Simulation summary

With r²SCAN+rVV10, we obtain for GaPO4 (space group I-4) a frequency of the lowest-lying optic mode at the zone centre of 146 cm⁻¹, a maximum zone-center phonon frequency with LO-TO splitting of 1174 cm⁻¹ and a mean polar phonon frequency of 267 cm⁻¹.